Calculated properties

| compound | space group | theory | mean atomic volume [Å3/atom] |
|---|---|---|---|
| Li3IrPd2 | P-6m2 | r²SCAN | 14 |
| Hf5Ti3Ge4O24 | C2 | PBE0 | 10 |
| LiBaLuO3 | Cmcm | r²SCAN+rVV10 | 14 |
| Ba4PtHg3 | Im-3m | GGA-PBEsol | 32 |
| K2TeI2Cl4 | Pnnm | r²SCAN+rVV10 | 37 |
| PdCu4Al2 | R-3m | r²SCAN | 13 |
| K2Cu2SnTe4 | Fmm2 | r²SCAN+rVV10 | 29 |
| Au2Be2Si | I4/mmm | r²SCAN | 14 |